Calculated properties

| Formula | Theory | Remark | Reaction threshold energy from thermochemistry at 0 K [eV] |
|---|---|---|---|
| the gas-phase dissociative electron attachment e⁻ + CuCp(OH2) → Cu(OH2) + Cp⁻ | PBE0-D3(BJ)//ωB97X-D3(BJ) | not checked against measurements | 1.08 |
| gas-phase ion-pair formation e⁻ + SnCl3(NEt2) → SnCl3⁻ + NEt2⁺ (rearranged) + e⁻ | B2GP-PLYP-D3(BJ)//ωB97X-D3(BJ) | not checked against measurements | 3.54 |